Computed values

Task: estimate the hybrid DFT (HSE06) result for the (100) facet of tetragonal Sc4Ge2O in No. 139 (4.1 Å thin film) (remark: doubtful: it includes the strain energy of another functional's geometry).
Answer: E_surf 1.25 J/m^2

Task: estimate the r²SCAN+D3(BJ)-ATM result for the (100) facet of tetragonal MgPt5Al2 in No. 139 (10.0 Å thin film) (remark: doubtful: it includes the strain energy of another functional's geometry).
Answer: E_surf 2.04 J/m^2

Task: estimate the DFT-PBEsol result for the (110) facet of cubic MgAgCuIn in No. 216 (9.2 Å thin film) (remark: doubtful: the cells may differ in a second way, such as a distortion that only some of them made, so their differences needn't come from the stated change).
Answer: E_surf 0.85 J/m^2

Q: What does DFT (r2SCAN) give for the (11-20) facet of theta-TaN in No. 187 (5.9 Å thin film)?
A: The E_surf is 3.35 J/m^2.

Q: What does DFT-PBEsol give for the (001) facet of tetragonal LiLuS2 in No. 141 (8.1 Å thin film)?
A: The E_surf is 0.60 J/m^2.

Task: estimate the DFT (LDA) result for the (11-20) facet of rhombohedral ordered In0.5Ga0.5O in No. 166 (6.0 Å thin film) (remark: doubtful: it includes the strain energy of another functional's geometry).
Answer: E_surf 1.34 J/m^2

Task: estimate the hybrid DFT (HSE06) result for the (100) facet of tetragonal HfTaNb in No. 107 (8.4 Å thin film) (remark: doubtful: it includes the strain energy of another functional's geometry).
Answer: E_surf 2.12 J/m^2

Task: estimate the DFT (r2SCAN) result for the (11-20) facet of hexagonal ScZrSnC in No. 187 (8.3 Å thin film).
Answer: E_surf 1.86 J/m^2

Q: What does DFT (r2SCAN) give for the (001) facet of monoclinic ordered Zr0.5Ti0.5O2 in No. 4 (5.1 Å thin film)?
A: The E_surf is 2.43 J/m^2.

Task: estimate the PET-OMat-S (machine-learned potential) result for the (100) surface of CaMgCu in P4/nmm (12.7 Å film).
Answer: E_surf 0.67 J/m^2

Task: estimate the DFT-PBEsol result for the (010) facet of monoclinic CaAl2O4 in No. 11 (3.8 Å thin film).
Answer: E_surf 0.96 J/m^2

Q: What does optB88-vdW give for the (110) facet of cubic PtCuAl in No. 216 (8.2 Å thin film) (remark: doubtful: it includes the strain energy of another functional's geometry)?
A: The E_surf is 1.35 J/m^2.

Task: estimate the rev-vdW-DF2 result for the (110) surface of TiWN in I41md (7.4 Å film) (remark: doubtful: it includes the strain energy of another functional's geometry).
Answer: E_surf 3.27 J/m^2

Q: What does DFT-PBEsol give for the (110) surface of Rb2MnCu2Te4 in C2/m (7.6 Å film)?
A: The E_surf is 0.32 J/m^2.

Task: estimate the DFT-PBEsol result for the (100) surface of Cu3SbTe4 in I-42m (15.1 Å film).
Answer: E_surf 0.52 J/m^2

Q: What does DFT (r2SCAN) give for the (110) facet of monoclinic EuTiO3Cl in No. 12 (10.7 Å thin film)?
A: The E_surf is 0.78 J/m^2.

Task: estimate the DFT (LDA) result for the (001) facet of tetragonal TaTi4C5 in No. 87 (8.7 Å thin film) (remark: doubtful: it includes the strain energy of another functional's geometry).
Answer: E_surf 2.18 J/m^2

Q: What does HISS give for the (311) facet of cubic K2Pt in No. 225 (11.3 Å thin film) (remark: doubtful: it includes the strain energy of another functional's geometry)?
A: The E_surf is 0.38 J/m^2.

Task: estimate the MACE-MPA-0 (machine-learned potential) result for the (110) facet of tetragonal AgInSn2 in No. 123 (11.7 Å thin film).
Answer: E_surf 0.38 J/m^2

Task: estimate the r²SCAN+rVV10 result for the (11-20) facet of rhombohedral TaNiSi in No. 166 (3.9 Å thin film).
Answer: E_surf 2.34 J/m^2

Task: estimate the hybrid DFT (HSE06) result for the (110) facet of tetragonal YbPb in No. 123 (5.0 Å thin film) (remark: doubtful: it includes the strain energy of another functional's geometry).
Answer: E_surf 0.49 J/m^2

Q: What does hybrid DFT (HSE06) give for the (010) facet of monoclinic Sr2PtZn in No. 11 (8.8 Å thin film) (remark: doubtful: it includes the strain energy of another functional's geometry)?
A: The E_surf is 0.59 J/m^2.

Q: What does PET-OMAD-S (machine-learned potential) give for the (11-20) surface of SrCu2Sn in P63/mmc (8.8 Å film)?
A: The E_surf is 0.88 J/m^2.

Task: estimate the MACE-MPA-0 (machine-learned potential) result for the (110) facet of orthorhombic MoPt3 in No. 47 (9.0 Å thin film).
Answer: E_surf 1.82 J/m^2